Calculations on AuZn2 (space group Immm) with LDA (VWN) yield a density of states within about 0.2 eV of the Fermi level of 0.256 states/eV per atom and a mean Fermi velocity of 11.96 10⁵ m/s.
With optPBE-vdW, we obtain for LuNi2 Laves phase (space group Fd-3m) (on the lattice of PuNi2) a net magnetic moment of 0.0 μB/atom.
Calculations on GaP (space group Pa-3) with PET-OMAD-S (machine-learned potential) yield a Vickers hardness (empirical estimate) of 8.057 GPa, a longitudinal speed of sound in a polycrystal of 5.691 km/s, a transverse speed of sound in a polycrystal of 3.427 km/s and an elastic Debye temperature of 427.4 K. Experimentally, GaP (F-43m) has a Knoop hardness of 9.45 GPa (25 g load, varies by ±1550 MPa with indenter orientation), a longitudinal speed of sound of 6.3 km/s and a transverse speed of sound of 3.75 km/s. Experimentally, GaP (zincblende, F-43m) has a Debye temperature of 468 K.
With mBJ, we obtain for MgZnGa4O8 (space group Amm2) (on the lattice of MgZnAl4O8) a calculated smallest direct gap of 5.066 eV. Experimentally, unstrained Zn0.5Mg0.5Ga2O4 (alloy, spinel, Fd-3m) has an optical gap of 4.75 eV (single crystal, optical absorption).
Calculations on Ni (space group Fm-3m) with DFT (PBEsol) yield a density of states within about 0.2 eV of the Fermi level of 1.684 states/eV per atom, a mean Fermi velocity of 2.801 10⁵ m/s, a spin polarisation near the Fermi level of -80.01 %, a largest spin moment on one atom of 0.604 μB, a magnetocrystalline anisotropy (positive for an easy axis) of 0.000 meV/atom and a magnetocrystalline anisotropy per volume (positive for an easy axis) of 0.000 MJ/m³. As measured, it has an ordered moment of 0.6 μB (fcc, for Ni, 0 K, neutron diffraction) and a magnetic anisotropy constant of -0.0047 MJ/m³ (single crystal, 298 K, K1).
With PBEsol+D3(BJ), we obtain for SrPbF6 (space group R-3) (remark: doubtful: it includes the strain energy of another functional's geometry) a formation energy of -2.7 eV/atom.
With PET-MAD-S 1.6 (machine-learned potential), we obtain for Ti3Mo5 (space group P4/mmm) an elastic Debye temperature of 346.3 K.
Calculations on Hf2Cu2GeSiSb2 (space group P-4m2) with PET-OMat-S (machine-learned potential) yield a lowest optical phonon at the zone centre (negative if imaginary) of 58.13 cm⁻¹.
Calculations on Mg3In2Si3 (space group Immm) with DFT (PBEsol) yield a density of states within about 0.2 eV of the Fermi level of 0.336 states/eV per atom.
With MACE-MPA-0 (machine-learned potential), we obtain for In2AlP2As (space group Cm) an elastic Debye temperature of 304.6 K.
With WC, we obtain for Mg3In2Sn3 (space group Immm) (remark: doubtful: it includes the strain energy of another functional's geometry) a formation energy of -0.1 eV/atom.
Calculations on Fe2NiSn3 (space group Cmmm) with DFT (r2SCAN) yield a lattice constant a of 5.201 Å, a lattice constant b of 9.387 Å, a lattice constant c of 4.444 Å, a density of 8.060 g/cm³ and a mean distance to the nearest neighbour of 2.633 Å.
With DFT (PBEsol), we obtain for GdCu2Ge2 (space group I4/mmm) a density of states within about 0.2 eV of the Fermi level of 0.272 states/eV per atom, a spin polarisation near the Fermi level of -11.23 % and a largest spin moment on one atom of 6.783 μB.
Calculations on Li2MgSnS4 (space group Pc) with MACE-MPA-0 (machine-learned potential) yield a volume of 23 Å³/atom.
Calculations on Al2Ti2O7 (space group C2/c) with DFT (r2SCAN) yield a volume of 12 Å³/atom.
Calculations on HfTi3C2Se2 (space group P3m1) with PET-OMat-S (machine-learned potential) yield an elastic constant C44 of 123.1 GPa, a Poisson's ratio (Hill average) of 0.209, a longitudinal speed of sound in a polycrystal of 6.413 km/s, a transverse speed of sound in a polycrystal of 3.890 km/s and an elastic Debye temperature of 528.9 K.